Calculated properties

| Compound | Case | Theory | Quadrupole coupling eQVzz/h of ²⁷Al [MHz] | Net spin on the atom (in its Voronoi cell) [electrons] |
|---|---|---|---|---|
| wurtzite aluminum nitride | pair made of a C-on-N substitution and a Hf-on-Al substitution, charge -1, spin 1/2, about Cs symmetry, nucleus: Al with 4 N at 1.85 to 1.91 Å, 5.29 Å from the atom with the most spin | r2SCAN on HSE06 geometries | 2.35 | 0.013 |
| alpha-alumina | pair made of an Y-on-Al substitution and an Y-on-Al substitution, charge -1, spin 1/2, about C1 symmetry, nucleus: Al with 6 O at 1.81 to 1.99 Å, 4.73 Å from the atom with the most spin | DD-PBE0 on HSE06 geometries | -5.10 | 0.008 |